Simulation summary

compound & case & theory & remark & result \\
\hline
amorphous oxide with a metal composition of In:Ga:Zn = 3:2:1 & O atom (bonded to 1 In and 2 Ga; to 2 In and 2 Ga without the defect; 2.97 Å from the defect) at an O vacancy holding one H (charge -1; as H on metal; the missing O was bonded to 1 In, 1 Ga and 1 Zn; nearest metals In at 1.9 Å, Ga at 2.0 Å, Zn at 2.4 Å, In at 2.5 Å and Ga at 3.0 Å) & DFT (r2SCAN) & such values missed their lab check; a learned potential made the glass; it may ionize in a larger cell; metals trap two of the electrons, and in HSE06 such forms are almost never as stable as charge +1; includes a lasting rearrangement of the glass & ¹⁷O quadrupolar coupling constant C_Q 4.14 MHz; quadrupolar asymmetry 0.64 \\
reaction Ti(cyclo[CCHCHCHCH])(Cp)* → Ti(Cp)* + cyclo[CCHCHCHCH]* on Si/Ti-terminated Ti5Si3(0001) & - & harmonic transition-state theory on RPBE//rev-vdW-DF2 & the program warned about an electronic state; the path may rise further; only an estimate, as no saddle converged & log10 of the reverse rate constant in s⁻¹ at 300 °C, per site at unit coverages 3.2 \\